First-principles data

crystal; space group; case; method; remark; result
monoclinic ZrO2; P21/c; Mg on Zr's site next to Nb on Zr's site, charge -2, spin 1/2, about C1 symmetry, nucleus: Zr with 7 O at 2.06 to 2.28 Å, 3.44 Å from the atom with the most spin; HSE06; -; "Voronoi spin population of the atom 0.007 electrons; local s-channel spin population (PAW-sphere projection) 0.002 electrons; N_d↑ − N_d↓ in the atom's PAW sphere 0.005 electrons"
Pt adatom on freestanding monolayer 1T-ZrSe₂; -; -; HSE06; such sites, shapes and spins missed their lab check; "separation between the Pt atom and its closest neighbour, Se, for q = -2 2.47 Å; height of the Pt atom above the outermost atomic plane (q = -2) 0.22 Å; Bader charge of the Pt atom in charge state -2 -0.62 e"
amorphous SiO₂ with a surface OH density of 4.1 nm⁻²; -; "band of the O-C stretch of CH3 bonded to O (mixed with the Si-O stretch of O bonded to Hf and Si; 2 modes per cell) at the reacting site after the step O-H* + O-Hf(OMe)3* → (O)2Hf(OMe)2* + MeOH (earlier: Hf(OMe)4 monomer binds at O-H and loses OMe as MeOH), 1.5 nm² supercell"; rev-vdW-DF2; "one small patch, and a learned potential made the glass; the product may have lower forms"; average bond length for the stretching mode 1.414 Å
HfSiO4; I41/amd; Si on Hf's site next to Ti on Hf's site, charge +1, spin 1/2, about C1 symmetry, nucleus: Si with 4 O at 1.56 to 1.68 Å, 1.68 Å from the atom with the most spin; DD-PBE0 on HSE06 geometries; -; Voronoi spin population of the atom -0.011 electrons
diamond (carbon); -; pair made of substitutional Mg and substitutional Mg, charge -2, atom: Mg with 9 C at 1.82 to 2.11 Å and 1 Mg at 2.12 Å, part of the defect; HSE06 ΔSCF on r2SCAN geometries; "such values missed their lab check, which had only other elements; one k-point can split like atoms by about 0.3 eV; the frozen core may make Mg's shifts 10 to 20% too large"; ΔE_B(Mg 2p) relative to Mg_C (q = -2) 2.88 eV
non-crystalline In–Ga–Zn oxide with [In]:[Ga]:[Zn] = 1:4:1; -; "Ga atom (bonded to 5 O; 3.25 Å from the defect) at interstitial H (charge +1; as a hydroxyl; nearest metals Zn at 2.5 Å, Ga at 2.6 Å, In at 2.6 Å, Ga at 2.8 Å and Ga at 2.8 Å)"; r2SCAN; "such values missed their lab check; a learned potential made the glass; includes a lasting rearrangement of the glass"; "⁷¹Ga quadrupole coupling constant (C_Q) -37.0 MHz; electric field gradient asymmetry parameter 0.26"
hydroxylated α-Al₂O₃(0001) (15.3 bridging OH/nm²); -; "band of the O-H stretch of weakly hydrogen-bonded OH bonded to two Al (the higher in wavenumber of 2 such; one mode per cell) at the reacting site before the step O-SiMe3* + Al2Me6 → O-Al2Me5* + SiMe4 (earlier: SiMe3(NMe2) binds at O-H and loses NMe2 as HNMe2), 1.4 nm² supercell"; rev-vdW-DF2; -; average bond length for the stretching mode 0.966 Å
orthorhombic (Pca2_1) Hf₀.₅Zr₀.₅O₂(001) ferroelectric capacitor with Mo(110) electrodes at zero bias; -; 8 cation planes, ordered alloy film, bcc Mo strained in-plane to the film, monodomain with abrupt interfaces, P from cubic fluorite, top electrode's first atomic layer swapped entirely for Al, down-polarized (away from the top interface); PBEsol on r2SCAN+rVV10 geometries; "the same calculation in HSE06 missed its lab check; an electrode reconstructed"; "Schottky barrier for electrons Φ_Bn (P away from the contact) 1.03 eV; Φ_n (P pointing toward the interface) 1.24 eV; φ_Bp at the interface where P points from the electrode into the film 3.00 eV; p-type SBH (polarization into the interface) 2.80 eV"
reduced-density amorphous InGaZnO₄ (ρ = 5.24 g cm⁻³); -; "O atom (neighbours Zn at 1.89 Å (which has 3 O), In at 2.11 Å (5 O), In at 2.17 Å (5 O); 2.7 Å from the defect) at an O vacancy (charge 0; the missing O was bonded to 2 Ga and 1 Zn; nearest metals Ga at 1.4 Å, Ga at 1.6 Å, Zn at 2.2 Å, Ga at 3.3 Å and In at 3.3 Å), 1 eV broadening applied, energy calibrant: measured ZnO peak"; r2SCAN with half a core hole; "not checked against measurements; a learned potential made the glass"; "O K-edge absorption cross section at the 1st of 3 peaks 1.30 Mb; absolute height of the 2nd of 3 peaks in the oxygen K-edge absorption spectrum 0.79 Mb; O K-edge XANES peak cross-section (peak 3 of 3) 0.43 Mb"
amorphous gallium zinc oxide with an atomic Ga:Zn ratio of 2:1; -; "O atom (of a hydroxyl; neighbours Ga at 1.89 Å (which has 4 O), Zn at 2.09 Å (4 O), Zn at 2.45 Å (5 O); H at 0.990 Å; 0.99 Å from the defect) at interstitial H (charge -1; as a hydroxyl; nearest metals Ga at 2.2 Å, Ga at 2.2 Å, Zn at 2.4 Å, Ga at 2.9 Å and Ga at 3.1 Å)"; r2SCAN; "not checked against measurements; a learned potential made the glass; metals trap two of the electrons; without the cell's charged background, about 0.2 eV higher per unit of positive charge; with the core hole its sign may differ"; "O 1s binding energy shift in the initial-state approximation, relative to the O mean in the pristine film 0.45 eV; ΔE_B(O 1s, initial state) with respect to the same site in the defect-free cell 0.71 eV"
initially bare Ru(0001), then modified (added Cl: 15.9 per nm²); -; recoil ejection of Cl from the surface, kick along the outward normal to the Cl atom, which has 1 Cl-Ru bond to the surface and is outermost, 0.76 nm² cell at 0 K, one trajectory after a recoil of 3.496 eV; r2SCAN molecular dynamics; -; ΔPE at 174.78 fs 2.43 eV
AlBr₂* dissociation to AlBr* + Br* on the (110) face of Al-terminated D0₂₃ (ZrAl3-type) ZrAl₃; -; -; RPBE//rev-vdW-DF2; this method puts whole depositions too far uphill; reaction energy E_rxn, non-interacting separate adsorbates -0.01 eV
monoclinic hafnium oxide; -; pair made of a S-for-O substitution and an In-for-Hf substitution, charge 0, spin 1/2, on the O site with 3 Hf at a mean 2.08 Å, about C1 symmetry, nucleus: Hf with 6 O at 2.07 to 2.19 Å and 1 S at 2.46 Å, 2.46 Å from the atom with the most spin; r2SCAN on HSE06 geometries; this charge is never the stable one; Voronoi spin population of the atom -0.002 electrons
the aqueous cleavage of the Si-O bond of Si(CH3)F2-OSiH3 (a cluster model of a low-k organosilicate) by water; -; 3 further explicit waters, in pure water, associative path; ωB97M-V/C-PCM//B3LYP-D4; this method missed its lab check; "Gibbs free energy barrier at 25 °C (largest rise from the reactants or any preceding minimum) 84.9 kJ mol⁻¹; log10 of the pseudo-first-order Eyring rate constant per bond in s⁻¹ at 25 °C in pure water -2.1"
reaction 13/3 ScSi(s) + ScCp2Cl(g) → 1/3 ScCl3(s) + 5 ScH2(s) + 13/3 SiC(s) + 17/3 C(s); -; -; rev-vdW-DF2; this method missed its lab check, putting depositions too far uphill; "ΔE_el for the reaction -5.73 eV; Δ_rG at 200 °C, p_i = 1 bar for every gas -4.86 eV; Δ_rG at 300 °C, p_i = 1 bar for every gas -4.49 eV; Δ_rG at 400 °C, p_i = 1 bar for every gas -4.12 eV"
wurtzite AlN co-doped with B (16.7% of cation sites) and Lu (16.7% of cation sites); -; stress-free, single Al₃₂B₈Lu₈N₄₈ special quasirandom structure, collective polarization reversal through the hexagonal-BN-like intermediate; HSE06 on r2SCAN+rVV10 geometries; not checked against measurements; transition-state energy for polarization switching, relative to the initial polar state 256.0 meV per formula unit